First-principles data

Formula & Space group & System & Functional & Remark & Result \\
\hline
WRh8 & I4/mmm & (110) surface, 11.4 Å film & r2SCAN meta-GGA & - & work function 4.79 eV \\
Hf₂Ni & I4/mcm & (101) surface, 10.0 Å film & HSE06 hybrid DFT & - & work function 3.57 eV \\
Ba₂CaPd₃Bi₄ & P4̄m2 & neutral antisite Pd on the Bi sublattice (site 2 of 3), 30-atom cell, from the pure elements & r2SCAN meta-GGA & - & formation energy 0.89 eV \\
Ca₂IrAgC & P4/mmm & neutral interstitial Xe atom, 30-atom cell & DFT (PBEsol) & - & density of states within about 0.4 eV of the Fermi level 0.346 states/eV per atom \\
TiNbMo4Ru2 & R-3m & - & HISS & - & density of states within about 0.2 eV of the Fermi level 0.706 states/eV per atom \\
Co₂FeAl & Fm3̄m & Ag substituting for Co, 12.5% Ag & BEEF-vdW & - & density of states within about 0.4 eV of the Fermi level 0.541 states/eV per atom; net spin moment of the cell 20.02 μB; largest spin moment on one atom 2.812 μB \\
Ba₄Cu₃ & C2/m & - & HSE06 hybrid DFT & - & volume 40.1 Å³ per atom \\
Pt₃PdS₈ & R3̄m & - & r²SCAN+D3(BJ) & - & formation energy -0.45 eV per atom \\
Ti₅Cu & Cmmm & - & DFT (PBEsol) & - & formation energy 0.02 eV per atom \\
CaCoSb₂ & P4/nmm & - & r²SCAN+rVV10 & - & magnetic moment 0.25 μB per atom \\
Nb₄VSi₃ & C2/c & neutral vanadium-site vacancy, 32-atom cell & rev-vdW-DF2 & - & density of states within about 0.4 eV of the Fermi level 0.642 states/eV per atom \\
YScPt₂ & P4/mmm & - & vdW-DF3-opt2 & - & density of states within about 0.4 eV of the Fermi level 0.605 states/eV per atom \\
Pd₁₃Pt₂Au₁₈ & C2 & far pair & DFT (PBEsol) & - & shortest distance between the two Pt atoms 5.375 Å \\
ordered Ge₀.₄Si₀.₆ & I4̄m2 & As substituting for Si (site 2 of 3), 1 in 18 & r2SCAN meta-GGA & - & calculated widest gap near the Fermi level 0.523 eV; calculated gap between filled and empty levels 0.000 eV \\
Hf₂B₃ & Cmcm & (100) surface, 5.2 Å film & HSEsol & - & calculated band gap 0.00 eV \\
ZrTiSnS6 & - & sheet & r2SCAN meta-GGA & - & ionization energy 6.81 eV \\
InSnBi & P3m1 & (11-20) surface, 6.8 Å film & r²SCAN+SOC & - & work function 3.98 eV \\
CoSnF₆ & R3̄ & (101̄0) surface, 7.6 Å film & HSE12 & - & electron affinity 5.75 eV \\
In₆GaAs₃Sb₄ & Cm & - & r2SCAN meta-GGA & - & volume 31.3 Å³ per atom \\
CoPtCu₂ & P4mm & (110) surface, 5.6 Å film & DFT (PBEsol) & - & mean distance to the nearest neighbour 2.463 Å; distance between the film's outermost nuclei 3.870 Å; shortest distance between two atoms 2.426 Å \\
ordered InP₀.₅As₀.₅ & P4/mmm & (110) surface, 13.9 Å film & HSE06 hybrid DFT & - & density of states within about 0.2 eV of the Fermi level 0.511 states/eV per atom \\
LaTaO4 & I41/a & (101) surface, 9.7 Å film & HSE06 hybrid DFT & - & calculated smallest direct gap 5.287 eV \\
MgLaPd2Zn & I-4m2 & (100) surface, 6.0 Å film & r2SCAN meta-GGA & - & mean distance to the nearest neighbour 2.686 Å; distance between the film's outermost nuclei 4.162 Å; shortest distance between two atoms 2.552 Å \\
Ti₈Co₅Ir₃ & I4/mmm & - & r2SCAN meta-GGA & doubtful: the cell and its end members may not have kept one structure & energy of mixing from TiIr and TiCo in the P4/mmm structure -44.31 meV/atom \\